PBE0-D3(BJ) gives the gas-phase reaction W(O)Et4 → W(O)HEt3 + C2H4 (remark: not checked against measurements) an enthalpy of reaction at 298 K of 89.4 kJ mol⁻¹ and a ΔS_rxn at 298 K and 1 bar of 163 J/(mol K). rev-vdW-DF2//r2SCAN+rVV10 predicts that the reaction HF(g) → F(surface) + 1/2 H2(g) on clean C(100)-(2×1) surface of diamond, with symmetric dimers, after uptake of 4.0 F atoms/nm² (1.01 nm² surface cell) (remark: r2SCAN+rVV10 missed its lab check on metals; r2SCAN+rVV10's magnetism here may be an artefact) has a mean reaction energy between zero coverage and this coverage of -1.06 eV. r2SCAN-D4/SMD//B3LYP-D4 gives the aqueous cleavage of the Si-Br bond of SiH(SiH3)2-Br (a cluster model of silicon after a halogen's etch) by OH⁻ (3 further explicit waters, etchant at 1 mol/L, direct path with no adduct) (remark: this method missed its lab check) a reactant-complex free energy at 25 °C, referenced to the free reactants of 29.7 kJ mol⁻¹ and a relative free energy of the product complex (PC) at 25 °C, with the sum of the isolated reactants set to zero of -91.8 kJ mol⁻¹. ωB97X-D3(BJ) gives gaseous SnH(OMe)3⁺ (doublet, cation of: hydridotrimethoxotin) a zero point energy (ZPE) of 3.527 eV. PBE0-D3(BJ)//ωB97X-D3(BJ) predicts that the gas-phase dissociation TaCl4(NEtMe) → TaCl3(NEtMe) + Cl (remark: not checked against measurements) has a bond dissociation energy (BDE) at 0 K of 3.76 eV. r2SCAN+rVV10 + transition-state theory with a kT/h prefactor gives regular In-O bonding site near the all-amorphous interface of Al₂O₃ on In₃GaZn₂O₈ (1.7 Å into the amorphous In3GaZn2O8 from interface 1, total charge 0, reaction: In-O + H2 → In-H + H-O) (remark: one path at one site in one model; may include a change elsewhere in the stack; not checked against measurements) a log10(kf/s⁻¹) with zero-point energy correction at 125 °C of 6.8 and a log10(kf/s⁻¹) with zero-point energy correction at 400 °C of 9.5. BEEF-vdW on rescaled rev-vdW-DF2 geometries gives F in place of one Si atom 1.9 Å below the Co/Si-terminated CoSi2(110) surface (remark: the same calculation in rev-vdW-DF2 missed its lab check on pure metals; metastable, as the impurity lies over 1 eV lower away from the site) a substitution energy of F for Si (F referenced to gas-phase HF minus ½ H₂, Si to solid Si) of 3.22 eV and a seg. energy (ref. like site at depth 3.8 Å, negative favors this site) of 0.42 eV. PBE0-D3(BJ)//ωB97X-D3(BJ) predicts that gaseous TiS (name: titanium monosulfide) (remark: not checked against measurements) has an ionisation energy (vertical) of 7.17 eV, an adiabatic ionization potential of 7.16 eV, a vertical electron affinity (VEA) of 1.23 eV, an adiabatic electron affinity Eea of 1.28 eV and a VDE of the anion of 1.31 eV. B2GP-PLYP-D3(BJ)//ωB97X-D3(BJ) predicts that the CF₃⁺ + CF₃CHOH + 2e⁻ fragmentation channel of gas-phase (CF₃)₂CHOH under electron impact (parent molecule: hexafluoroisopropanol) (remark: this method's mean absolute error is over its lab check's limit) has a thermodynamic threshold energy at 0 K of 12.75 eV. harmonic transition-state theory on r2SCAN+rVV10//rev-vdW-DF2 gives H* + Ni(CH₂CHCH₂)₂* → CH₃CHCH₂* + Ni(CH₂CHCH₂)* on Si-terminated NiSi₂(111) (remark: the same calculation in rev-vdW-DF2 missed its lab check on barriers; the saddle is only one stage's, and another may be higher; DFT didn't follow the whole path) a log10 of the forward rate constant in site⁻¹ s⁻¹ at 200 °C and unit coverages of 4.5, a log10 of the forward rate constant in site⁻¹ s⁻¹ at 300 °C and unit coverages of 6.2, a log10 of the forward rate constant in site⁻¹ s⁻¹ at 400 °C and unit coverages of 7.3 and a log10 kb (s⁻¹ per site, unit coverages) at 300 °C of 1.0. B2GP-PLYP-D3(BJ)//ωB97X-D3(BJ) predicts that the gas-phase dissociative ionization e⁻ + TiCl3(acac) → TiCl3⁺ + acac + 2 e⁻ (acac: acetylacetonato) (remark: not checked against measurements) has a thermodynamic threshold energy at 0 K of 12.87 eV. r2SCAN + SOC + Boltzmann transport with a constant mean free path predicts that Rh₇Mg₄P₆ (space group No. 229) (crystal structure from r2SCAN) (remark: the same calculation in r2SCAN missed its lab check) has an ordinary RH at 295 K (low-field limit, negative if electron-like) of 9.85 ×10⁻¹⁰ m³/C. DFT-r2SCAN predicts that H interstitial in amorphous In-Si-O (In:Si = 5:1) (H attached to In at a distance of 2.32 Å, q = 0, no O closer to H than the one at 2.42 Å) (remark: a learned potential made the glass) has a QTAIM charge of H of -0.01 e. r2SCAN with HSE06 band edges gives an Al-for-Hf substitution in polar orthorhombic hafnia (space group No. 29) (optimal growth conditions for doping, Al at -6.62 eV and Hf at -9.15 eV on a chemical-potential scale where the pure elements are 0) (remark: not checked against measurements) a defect formation energy at the valence band maximum (q = +1) of 1.58 eV, a defect formation energy at the valence band maximum (q = 0) of 2.76 eV, a defect formation energy at the valence band maximum (q = -1) of 3.81 eV and a formation energy ΔEf with the Fermi level at the center of the bandgap of 0.77 eV. r2SCAN+rVV10 gives a surface Rh atom (bonded to H and 9 Rh; level with the adsorbate-free surface's top heavy atom; one of 3 alike) beside the adsorbed product of the step N2H4 → NHNH2* + H* (N2H4 dissociates at a bond to H) on bare Rh(111) (coverage 1.01 per nm²) (remark: the product may have lower forms) an interatomic distance between bonded Rh and H atoms of 1.84 Å, a minimum Rh–Rh bond length of 2.65 Å and a longest Rh–Rh bond of 2.73 Å. HSE06-D3(BJ)//r2SCAN+rVV10 with a CCSD(T) cluster correction gives the etch step (*Ge)SiH2F + H(g) → *Ge• + SiH3F(g) (H• breaking the last Si-Ge back bond, from the Si side) on Ge(111) with a monolayer of H (one on each outermost Ge atom) (1.25 nm² surface cell) (remark: this method missed its lab check on barriers; no saddle was found; semilocal DFT tends to lower or remove radicals' barriers; the barrier from the intact adsorbed state is unknown) an overall activation energy (maximum energy rise from any state to any later state, desorption included) of 0.22 eV. ωB97M-V//ωB97X-D3(BJ) predicts that the process e⁻ + TiF₂(NH₂) → TiF₂ + NH₂⁻ (dissociative attachment, gas phase) (remark: not checked against measurements) has a thermodynamic threshold energy at 0 K of 3.40 eV. DFT-r2SCAN gives an O atom (bonded to 3 Ga; 2.46 Å from the defect) at interstitial H (charge -1; as H on metal; nearest metals Ga at 1.6 Å, Ga at 2.5 Å, Ga at 2.6 Å, Ga at 2.8 Å and Ga at 3.7 Å) in amorphous Ga₂O₃ (a-Ga₂O₃) (remark: such values missed their lab check; a learned potential made the glass; usually not the lowest form at this charge; includes a lasting rearrangement of the glass) an electric quadrupole coupling constant C_Q of the O-17 nucleus of 5.14 MHz and a quadrupole asymmetry parameter η of 0.33. DFT (LDA) gives Pca2₁ Hf₀.₅Zr₀.₅O₂ with 12.5% Bi on cation sites, compensated by vacancies on 3.12% of O sites (σ = 0, Hf₁₄Zr₁₄Bi₄O₆₂ SQS (one configuration), lowest path found for P reversal of 32 f.u., no constraint on the path) (remark: not checked against measurements) a ferroelectric switching energy barrier of 20.7 meV per formula unit. DFT-PBEsol gives B substituting for Si at the coincidence interface of tetragonal MoSi2(110) with Si-terminated 3C-SiC(111) (0.71 nm² of interface per solute atom, surface cell ratio 4:9, relative rotation 0.1°, residual SiC strain -2% / -2.3%) (remark: not checked against measurements; an idealized interface, with no sites tried inside the SiC; the solute relaxes over 1 Å off that site) a solute binding energy at the most stable site relative to a substitutional site in bulk MoSi₂, negative if bound of -0.02 eV. DFT-r2SCAN gives Co diffusion via vacancies in molybdenum phosphide (space group No. 187) (substitutional on the P site, paired with V_P) (remark: this method missed its lab check; an upper bound) an activation energy of diffusion at a fixed vacancy concentration of 1.84 eV. r2SCAN on HSE06 geometries predicts that an In-for-Si substitution in 4H-silicon carbide (4H polytype, charge 0, spin 1/2, on the hexagonal site of Si, about C1 symmetry, nucleus: C with 3 Si at 1.84 to 1.86 Å and 1 In at 2.13 Å, 3.47 Å from the atom with the most spin) has a Voronoi atomic spin population ρ of 0.153 electrons. RPBE//r2SCAN+rVV10 gives the removal of one surface atom as MoO2Cl2(g) on Mo(110), with half a layer of O in threefold hollows (2×1), after adsorbing 3.6 Cl per nm² (1.12 nm² cell) (remark: not checked against measurements; a rebuilt layer, which a real surface needn't reach; an upper bound) an energy cost of removal at the easiest site found, with any ligands abstracted from the surface of 4.51 eV. ωB97M-V//ωB97X-D3(BJ) predicts that the gas-phase dissociative ionization e⁻ + TaMeCl2 → TaCl2⁺ + CH3 + 2 e⁻ (remark: not checked against measurements; a ground state's spin is unsure) has a thermodynamic threshold energy at 0 K of 10.83 eV. DFT-HSE06 predicts that interstitial Ti in ferroelectric LiTaO3 (space group R3c) (remark: a lower state may be missing; the guest may have taken a host atom's site; less sure for a partly filled d or f shell; a charge may not be stable; the host's gap is unsure; this method missed its lab check) has a triple donor level (+3/+2) above Ev of 4.78 eV, a triple donor level (+3/+2) below Ec of 0.71 eV, a double donor level (+2/+1) above Ev of 4.94 eV and a double donor level (+2/+1) below Ec of 0.55 eV. PBE0-D3(BJ) on r2SCAN+rVV10 geometries predicts that the reaction Si-O + HF → Si-F + H-O of one molecule with one Si-O bond in hybrid organosilica glass (SiCOH) with CH₂ substituted for one in four bridging oxygens (simulation cell Si₃₂C₁₆O₄₈H₃₂) (at a typical Si–O–Si linkage of 128°, breaking bond 1.63 Å, target Si bonded to 4 O, leaving O to 2 Si) (remark: not checked against measurements; the glass is a bond-switching model) has an initial-state energy (molecule next to the bond) referenced to the free gas and the bare glass of -0.32 eV. optB88-vdW//r2SCAN+rVV10 predicts that the reaction HfCp(NMe2)3 → C11H22HfN3* + H* (by C-H scission; HfCp(NMe2)3 = (cyclopentadienyl)tris(dimethylamido)hafnium) at a full inhibitor layer of N,N-dimethylaniline (bound by PhNMe2 → C8H10N* + ½ H2; 1.9 per nm²) on clean Ru(0001) (1.57 nm² supercell) (remark: not checked against measurements; a product has no bond to the surface, and might desorb) has a ΔEr for forming the adsorbed products from the non-interacting reactants of 0.02 eV. CCSD(T)//ωB97X-D3(BJ) predicts that gaseous Y(MeCp) (name: (methylcyclopentadienyl)yttrium) (remark: not checked against measurements; a ground state's spin is unsure) has an ionisation energy (vertical) of 5.66 eV, an adiabatic ionization potential of 5.62 eV, a vertical electron affinity (VEA) of 0.30 eV and an adiabatic electron affinity Eea of 0.38 eV. DFT-PBEsol gives the bcc Mo(110) / 4 atomic planes of fcc Al(111) / bcc Mo(110) junction (listed from the bottom up, strained by up to 2.8%, close-packed rows parallel) (remark: the same calculation in r2SCAN missed its lab check; an idealized interface; a layer is distorted or partly rebuilt) a Wad of the Al/upper Mo interface of 4.07 J/m2. ωB97X-D3(BJ) gives gaseous POF⁺ (doublet, cation of: fluorooxophosphorus) an ω_harm (mode 1 of 3, numbered by increasing wavenumber) of 303 cm^-1, an ω_harm (mode 2 of 3, numbered by increasing wavenumber) of 971 cm^-1 and an ω_harm (mode 3 of 3, numbered by increasing wavenumber) of 1245 cm^-1. r2SCAN ΔSCF predicts that N on O's site next to Si on Zr's site in monoclinic ZrO2 (space group P21/c) (charge -1, on the O site with 4 Zr at 2.15 to 2.27 Å, atom: Zr with 6 O at 2.09 to 2.24 Å and 1 N at 2.28 Å, 2.3 Å from the defect) (remark: such values missed their lab check, which had only other elements) has a Zr 3d BE shift vs. pristine crystal of -0.43 eV, an initial-state contribution to the Zr 3d core-level shift relative to the perfect crystal of -0.34 eV and a final-state contribution to the Zr 3d core-level shift relative to the perfect crystal of -0.09 eV. HISS gives an In-vacancy complex in silicon (total magnetic moment 1 μB for q = 0 and 2 μB for q = -1) (remark: it has rearranged away from the named sites; the spin is unsure; such values missed their lab check) a vertical photoluminescence energy for electron capture at charge 0 of 0.68 eV, a vertical photoionization energy for electron emission from charge state -1 of 0.78 eV, a vertical emission energy for radiative hole capture at charge state -1 of 0.64 eV and a Franck-Condon photoionization energy for hole release from charge 0 of 0.73 eV.